Calculated properties

## Pt6Ni2Al (C2/m)
N12 results
remark: doubtful: it includes the strain energy of another functional's geometry
heat of formation: -0.34 eV/atom

## ordered Sn0.5Ge0.5 (P63mc)
LDA results
remark: doubtful: it includes the strain energy of another functional's geometry
heat of formation: 0.05 eV/atom

## Ni4Mn3Fe (I4/mmm)
PET-OMat-S (machine-learned potential) results
remark: doubtful: it relaxed to a cell whose proportions differ from the given one's by over 8%
heat of formation: -0.03 eV/atom

## IrGaGe2 (Cmcm)
r2SCAN+SOC results
heat of formation: -0.18 eV/atom